Calculated properties

MgCdZn2S4 [Cm], (010) facet, 7.8 Å film by r2SCAN -> EA 3.45 eV